First-principles data

Compound  Space group  Case  Functional  Remark  Result
Ru  P63/mmc  free-standing 1.76 nm thick (11-20) film, 13 atomic layers, 300 K, current along [1-100]  PBEsol + non-self-consistent spin-orbit coupling on rescaled r2SCAN geometries  not checked against measurements; functionals differ widely on its moments  ballistic conductance per unit width at E − E$_F$ = -0.2 eV 14.6 G₀/nm; ballistic conductance per unit width at E − E$_F$ = -0.1 eV 14.9 G₀/nm; ballistic conductance per unit width at E − E$_F$ = +0.1 eV 17.0 G₀/nm; ballistic conductance per unit width at E − E$_F$ = +0.2 eV 17.3 G₀/nm
oxygen atom adsorbed on the clean (110) facet of RuO$_2$  -  coverage of 0.85 × 10¹⁴ cm⁻²  vdW-DF2  the same calculation in r2SCAN+rVV10 missed its lab check; may include a change of the slab's magnetic state  energy of adsorption, negative when adsorption is favorable -3.84 eV; adsorption energy with respect to 1/2 O$_2$(g) -1.14 eV
interstitial O in a stack of amorphous HfO2 and amorphous SiO2 between TiN(001) electrodes with 1.7 more O per nm²  -  3.2 Å inside the electrode from interface 1 (with the amorphous HfO2), 8.6×10¹³ per cm²  PBEsol  one site in one model; not checked against measurements  formation energy with E$_F$ at the electrode Fermi level, relative to O$_2$ molecules 1.55 eV
OH/β-Ga$_2$O$_3$(010) adsorption system, bare surface  -  adsorbed without dissociation, 0.73/nm²  r2SCAN+rVV10  the gap nearly closes, so it's sensitive to the cell and method; the surface is metastable, as it has a lower form  closest bonding distance of adsorbate O to surface Ga 1.93 Å; largest O-H bond length change upon adsorption -0.002 Å
MgAg2Cd  Fm-3m  -  RPBE  not checked against measurements  electron-phonon interaction constant lambda 0.325; transport EPC constant λ$_{tr}$ 0.320; logarithmic average phonon frequency ω$_{log}$ 8.22 meV
Cu(dmap) adsorbed on Al-terminated θ-CuAl2(001)  -  dmap: 1-dimethylamino-2-propoxide  rev-vdW-DF2  -  longest C–N bond in the adsorbed species 1.49 Å
Al on N's site in a stack of monoclinic HfO2(010) between TiN(001) electrodes with 7.5 more O per nm²  -  in the electrode's outer plane at interface 1, at a site bonded to 5 Ti, 9.4×10¹³ per cm²  r²SCAN  one site in one model; the defect moves or rebonds away from this site; includes another atom's leaving its site; includes a wider rearrangement of the stack; not checked against measurements  formation energy at the electrode's Fermi level (against fcc Al and N2 molecules) -2.57 eV
180° wall between polar domains on the (10$\bar{1}$0) plane of wurtzite Al$_{0.574}$Zn$_{0.213}$Ti$_{0.213}$N  -  zigzag IDB* wall, 1 random configuration, cell size 216 sites  r2SCAN+rVV10  -  mean bond length d$_{av}$ of Al away from the domain wall 1.896 Å; mean bond length d$_{av}$ of Zn away from the domain wall 2.031 Å; mean bond length d$_{av}$ of Ti away from the domain wall 1.929 Å; mean Al bond length at the domain wall 1.892 Å; mean Zn bond length at the domain wall 2.036 Å; mean Ti bond length at the domain wall 1.927 Å